DFT results

| formula | system | method | remark | stable charge with the Fermi level at the VBM of 4H-SiC [e] | stable charge with the Fermi level at the CBM of 4H-SiC [e] |
|---|---|---|---|---|---|
| a Si dangling bond (backed by three C) near the interface of SiO2 on the polar faces of 4H-SiC (model 2) | 0.8 Å into the 4H-SiC from interface 1, the Si face, (0001), of 4H-SiC against SiO2 | TASK | one site in one model; shallow levels aren't counted | 1 | -1 |